First-principles data

Formula  Symmetry  System  Method  Remark  E_vac − EF [eV]
(100)-oriented Cu3SbTe4 surface  I-42m  15.1-Å-thick slab  r2SCAN  -  5.1
LaRu2Sb2  -  (101) slab, about 8 Å thick, orientation given in the ordered crystal's axes, with phosphorus in place of the outermost antimony  MS0  -  4.4
PdPtGe  P3m1  (11-20) surface, 6.1 Å film  LDA  -  5.0
(100)-oriented UPd2Ge2 surface  I4/mmm  6.1-Å-thick slab  r2SCAN  not the ground state  4.2
(10-10)-oriented PdPtSb2 surface  P-3m1  10.7-Å-thick slab  r2SCAN  -  4.6
TiPt2Al  -  (110) slab, ca. 8 Å thick, outermost aluminum exchanged for tin  r2SCAN  -  4.4
(11-20)-oriented Hf2WTiC4 surface  R3m  4.7-Å-thick slab  LDA  -  3.9
(10-10)-oriented YSc2S3 surface  P-3m1  12.9-Å-thick slab  HSE06  -  3.7
ScPdSi  Pnma  (001) surface, 7.5 Å film  PBEsol  -  3.5
TaPd2  -  (001) film, about 12 Å thick, with Pt for the outermost Pd  TM  -  5.4
(101)-oriented Y5PdCu4 surface  P4/mmm  10.1-Å-thick slab  SOGGA  -  3.4
(100)-oriented AgCu2Al2 surface  P4/mbm  10.7-Å-thick slab  r2SCAN  -  4.5
(101)-oriented Sr2Pd surface  I4/mcm  5.1-Å-thick slab  PBEsol  -  2.5
(100)-oriented Hf6FeNi surface  I4/mmm  11.2-Å-thick slab  PBEsol  -  3.9
(11-20)-oriented TiAuAl surface  P6_3/mmc  8.8-Å-thick slab  MGGAC  -  4.7
RhPt8Al2  C2/m  (001) surface, 17.7 Å film  HSE06  -  4.9